Sc8Si2N2Se3S (C2/m, no. 12) / PET-OMAD-S (machine-learned potential) / incompressibility: 101 GPa
WMo2NbSe8 (P3m1, no. 156) / PBEsol+SOC / computed band-gap energy: 0.00 eV
Hg8S6TeSe (Pm, no. 6) / mBJ / harmonic mean of the directional hole effective masses: 0.196 m_e
HgI (I4/mmm), -1% biaxial strain in the (001) plane / HSE06+D3 / cell parameter a: 4.997 Å / c lattice constant: 11.72 Å / crystal density: 7.436 g/cm3 / avg. NN distance r_NN: 2.683 Å / shortest Hg–X distance (X in the first shell): 2.626 Å / d_max from Hg to its first coordination shell: 2.740 Å; vs observed: unstrained HgI (D3_1 type, I4/mmm): a = 4.93, c = 11.64 Å; unstrained HgI (tetragonal, I4/mmm): density 7.7 g/cm³ (298 K)
Ca2AlSbO6 (Fm-3m, no. 225) / PBEsol / ΔH_f: -2.60 eV/atom
NaRhF6 (R-3, no. 148), (0001) biaxial strain, ε_∥ = +1%, ε_⊥ = 0 / PBEsol (remark: doubtful: the cell may not be fully relaxed) / E_strain: -0.349 meV atom⁻¹
CsRbIrCl4Br2 (I-4m2, no. 119), +1.2% (001) biaxial strain / r2SCAN / computed band-gap energy: 0.00 eV
ScAl2Ga6 (P6/mmm) / r2SCAN / volume per atom: 17.3 A^3/atom
Rb4KNaLi2Te4 (I-42m, no. 121) / TASK / electron effective mass m*: 0.34 m_e
MnFe8Ni3 (Pmmm, no. 47), at 10 GPa / PBEsol+SOC / near-Fermi-level density of states (DOS, window half-width ≈ 0.4 eV): 1.107 states/eV per atom / highest spin moment of any atom: 2.960 Bohr magnetons / maximum absolute local orbital moment: 0.064 Bohr magnetons
Ti2AlC MAX phase (P6_3/mmc, no. 194), +3% (10-10) biaxial strain / vdW-DF-C09 / near-Fermi-level density of states (DOS, window half-width ≈ 0.2 eV): 0.359 states/eV per atom
CaOsFeP2 (I-4m2, no. 119) / MACE-MPA-0 (machine-learned potential) (remark: without LO-TO splitting) / top zone-centre optical mode: 333 cm-1
Ba2TiSnO6 (P4/mmm, no. 123) / PBEsol0 / computed E_g^dir: 5.199 eV
Rb2BaCd2S4 (C2/m, no. 12) / PBEsol / ΔH_f: -1.17 eV/atom
NbPt4Se8Te2 (P3m1, no. 156), +0.8% (0001) biaxial strain / HSE06+D3(BJ) / near-Fermi-level density of states (DOS, window half-width ≈ 0.4 eV): 0.245 states/eV per atom
Cs2PdF6 (Fm-3m, no. 225), in the Fr2PdF6 lattice / r2SCAN / electron effective mass m*: 3.67 m_e
Zr2N2BrI (Pmm2, no. 25) / PET-OMAD-S+D3(BJ) (machine-learned potential) / ΔH_f: -1.77 eV/atom
ZrSc2Pt3In3 (Amm2, no. 38) / HSE06 / computed band-gap energy: 0.00 eV
Cs2InBiBr6 (Fm-3m), +2% biaxial strain in the (001) plane / TASK / computed band-gap energy: 1.96 eV
Sc4SbTe3S (Cm) / r2SCAN / ΔH_f: -1.51 eV/atom
MnAl (P4/mmm), spins up-up-down / PBEsol / avg. NN distance r_NN: 2.579 Å
Ge3TeSSe4 (P3m1, no. 156) / HSE06+D3(BJ) (remark: doubtful: it includes the strain energy of another functional's geometry) / ΔH_f: -0.14 eV/atom
Ru2CoPt4Cu (P4/mmm), -1.5% biaxial strain in the (001) plane, other dimensions held / PBEsol / near-Fermi-level density of states (DOS, window half-width ≈ 0.2 eV): 1.148 states/eV per atom / spin polarisation near the Fermi level: -5.46 % / highest spin moment of any atom: 1.750 Bohr magnetons / K_MCA (> 0 for an easy axis): -1.913 MJ/m³ / orbital magnetic moment of the most magnetic element: 0.035 Bohr magnetons / E_strain: 12.79 meV atom⁻¹
alpha-nitrogen (N) / vdW-DF / volume per atom: 20.4 A^3/atom